With r2SCAN+rVV10, we obtain for YbGeTe3 (P-31m) a D(EF) of 0.87 per eV per atom. Calculations on WNi5Rh2 (C2/m) with r2SCAN meta-GGA yield a D(EF) of 0.94 per eV per atom. With r2SCAN meta-GGA, we obtain for SrYAu2Ga4 (Amm2) a D(EF) of 0.22 per eV per atom. Calculations on Pd5Au6In (Cmmm) with r2SCAN meta-GGA yield a D(EF) of 0.39 per eV per atom. Calculations on ZrFeNi (Imma) with r2SCAN meta-GGA yield a D(EF) of 0.91 per eV per atom. With r2SCAN meta-GGA, we obtain for LaScMgSn2 (I-4m2) a D(EF) of 0.37 per eV per atom. Calculations on SrCuBiAs (P4/nmm) with r2SCAN+rVV10 yield a D(EF) of 0.50 per eV per atom. With r2SCAN+rVV10, we obtain for La2Sb2TeS (P4mm) a D(EF) of 0.088 per eV per atom. Calculations on NiPd5 (P-62m) with r2SCAN meta-GGA yield a D(EF) of 0.98 per eV per atom. Calculations on Ti5Fe4Pt (P4/mmm) with r2SCAN meta-GGA yield a D(EF) of 0.62 per eV per atom. Calculations on Ta2PdS6 (C2/m) with r2SCAN+rVV10 yield a D(EF) of 0.072 per eV per atom. Calculations on Rb2Ag3PaBr12 (R-3m) with r2SCAN+rVV10 yield a D(EF) of 0.058 per eV per atom. Calculations on Ca2Ni4ZnAs3 (P-4m2) with r2SCAN meta-GGA yield a D(EF) of 0.56 per eV per atom. Calculations on Ta2V4Ge3N3 (C2/c) with r2SCAN meta-GGA yield a D(EF) of 0.51 per eV per atom. Calculations on Sc2CoZn (P4/mmm) with r2SCAN meta-GGA yield a D(EF) of 0.51 per eV per atom. Calculations on Ca2PtIn (P4/mmm) with r2SCAN meta-GGA yield a D(EF) of 0.46 per eV per atom.